First-principles data

According to r²SCAN+rVV10, Mg₃HfO₂(BO₃)₂ (101̄) in P2₁/c, No. 14 has a surface energy of 1.2 J/m2. At the r²SCAN+rVV10 level, α′-P₄Se₃ (102) shows a surface energy of 0.1 J/m2. At the DFT-r2SCAN level, the (10-2) surface of Zn3Mo2O9 in P21/m shows a surface energy of 0.5 J/m2. According to DFT-r2SCAN, Sr₃MgGe₅O₁₄ (213̄1) in P321, No. 150 has a surface energy of 1.1 J/m2.